Ag₃Au₁₃ (Amm2, #38) by r2SCAN+rVV10 → D(E) averaged from about 0.4 eV below to about 0.4 eV above EF 0.267 states/eV per atom
GaInMg₅Ca (C2/c, #15) by DFT-PBEsol → ρ 3.087 g/cm^3, average nearest-neighbour interatomic distance 2.905 angstrom, average distance from Ga to its 9 nearest neighbors 2.966 angstrom
1T-SiTe2 (P-3m1), Al substituting for Si, 11.1% Al by r2SCAN+D3(BJ) (remark: doubtful) → D(E) averaged from about 0.4 eV below to about 0.4 eV above EF 0.350 states/eV per atom
Sr4Al3Ga3 (Amm2) by r2SCAN+SOC → calculated band gap 0.00 eV
Ga₃NiIr₂Ti₃ (P6̄2m, #189) by DFT-PBEsol → K0 190 GPa
BiBaLi (P4/nmm, #129) by hybrid DFT (HSE06) → calculated max. energy gap near EF 0.663 eV, calculated energy gap between occupied and unoccupied states 0.663 eV
Sn₆AuPt₂ (P3̄1m, #162), (101̄0)-oriented surface, 17.3 Å thick film by DFT (LDA) (remark: doubtful: it includes the strain energy of another functional's geometry) → surface formation energy 1.10 J m⁻²
CdTlN3O6 (R3), Se substituting for O (site 1 of 2), 8.33% Se by r2SCANh → calculated max. energy gap near EF 2.092 eV, calculated energy gap between occupied and unoccupied states 2.092 eV